AgZnAsO$_4$ in #82, Li$_\text{Zn}$ defect / HSE06 (remark: further charges may be stable) / trap level E$_t$ − E$_v$ (0/-) 0.72 eV / trap depth E$_c$ − E$_t$ (0/-) 2.09 eV
Sc5TiZn6 in Cmmm, (010) surface, ending in Sc2Zn2 over ScTiZn2 / r²SCAN / tensile surface stress τ averaged over in-plane directions 1.2 N/m
titanium chromium arsenide (TiCrAs) in #189 / r²SCAN / Cr–As nearest-neighbor distance 2.45 Å / Ti–As nearest-neighbor distance 2.68 Å
C$_{22}$H$_{24}$N$_4$O$_4$Zn in #2, self-trapped hole / r²SCAN+rVV10 / self-trapping energy 0.23 eV / level energy relative to the VBM (E − E$_{VBM}$) 1.05 eV / strain energy of the distorted lattice 0.82 eV
magnesium zinc oxide (Mg$_5$ZnO$_6$) in #12, (131) surface, outermost layer Mg$_5$ZnO$_6$, subsurface Mg$_5$ZnO$_6$, from the bulk band edges / HSE06 / valence band maximum below the vacuum level 5.91 eV
spinel CuCr$_2$Se$_4$(111) surface, outermost layer Cr, subsurface Cu and, on the other side, outermost layer Cu, subsurface 3 Se / r²SCAN / average surface energy 0.82 J/m² / mean tensile surface stress averaged over in-plane directions -0.5 N/m
MgS2O7 in P-1 / r²SCAN / energy above the hull (EAH) 0.0 meV atom⁻¹ / cohesion energy 4.54 eV atom⁻¹ / density ρ 2.46 g/cc
Y$_2$Mn$_2$B$_2$C(20$\bar{1}$) surface in #12, outermost layer B, subsurface Mn / r²SCAN / tensile surface stress τ averaged over in-plane directions -0.4 N/m
NaCl-type strontium monoxide(110) surface, outermost layer a half-occupied layer of SrO, subsurface SrO, from the bulk band edges / r²SCAN / electron affinity (EA) 0.20 eV [measured: SrO (Fm-3m): electron affinity 1 eV]
Ta3Nb5 in P4/mmm, (001) surface, ending in Nb over Ta, Nb and Ta / r²SCAN / workfunction 3.62 eV
Pr2Pd2In in P4/mbm, (100) surface, ending in In over Pd / r²SCAN / workfunction 3.98 eV
rubidium barium manganese oxide (RbBaMnO$_4$) in #62, (210) surface, outermost layer O, subsurface O / r²SCAN+U / site-projected magnetic moment of the outermost Mn atoms 1.53 μ_B
hafnium triselenide(130) surface in #63, outermost layer Se, subsurface Se (out of HfSe), Hf (out of HfSe), Se and Se, from the bulk band edges / HSE06 / valence band maximum below the vacuum level 5.43 eV
scandium(III) iodate in #148 / r²SCAN+rVV10 / I–O nearest-neighbor distance 1.81 Å / Sc–O nearest-neighbor distance 2.09 Å
GaAl3N4 in Pmn21, N vacancy, site 4b at 0.24 0.66 0.38 / r²SCAN with HSE06 band edges / trap level E$_t$ − E$_v$ (3+/2+) 0.73 eV / trap depth E$_c$ − E$_t$ (3+/2+) 4.23 eV / trap level E$_t$ − E$_v$ (2+/+) 0.88 eV / trap depth E$_c$ − E$_t$ (2+/+) 4.08 eV / trap level E$_t$ − E$_v$ (+/0) 3.90 eV / trap depth E$_c$ − E$_t$ (+/0) 1.07 eV
ordered AgCd$_{0.5}$Zn$_{1.5}$GaS$_4$ in #1, N$_\text{S}$ defect, site 1a at 0.85 0.82 0.74 / r²SCAN with HSE06 band edges / unpaired-electron count n$_{unp}$ at a net charge of 0 1 / unpaired-electron count n$_{unp}$ at a net charge of -1 0.00
beryllium arsenide (BeAs$_2$) in #15, (110) surface, outermost layer 2 As, subsurface BeAs, from the bulk band edges / r²SCAN / electron affinity (EA) 4.65 eV
NiSnF6 in R-3, (10-11) surface, ending in half a plane of Ni over F / r²SCAN+U / occupied surface-state energy relative to the VBM 0.17 eV / tensile surface stress τ averaged over in-plane directions -0.2 N/m
2H-MoSe2 in P63/mmc, interstitial Se / r²SCAN+rVV10 with HSE06 band edges (remark: further charges may be stable) / emission linewidth at 300 K for hole capture by the -2 charge state 0.18 eV
BaLa2ZnS5 in I4/mcm, F on S's site, site 4c at 0 0 0 / HSE06 / trap level E$_t$ − E$_v$ (+/0) 2.32 eV / trap depth E$_c$ − E$_t$ (+/0) 0.02 eV
c-trizirconium tetranitride in #220, Sm$_\text{Zr}$ defect, in equilibrium with the phases into which the crystal would decompose / r²SCAN with HSE06 band edges / defect formation energy at the valence band maximum (q = 0) 2.72 eV / defect formation energy at the valence band maximum (q = -1) 2.73 eV
trizinc diarsenate in #14, Co$_\text{Zn}$ defect, site 2a at 0 0 0 / r²SCAN with HSE06 band edges (remark: further charges may be stable) / emission FWHM at 300 K for electron capture in charge state +1 0.61 eV
K4B10O15(OH)4 in C2/c, (11-1) surface, ending in K over half a plane of K2H2 and O / r²SCAN / outward displacement of the outermost K atoms relative to the slab centre -0.51 Å
intermetallic Ta$_4$VMn$_5$(100) surface in #123, outermost layer 5 Mn, subsurface Ta$_4$V / r²SCAN / workfunction 3.60 eV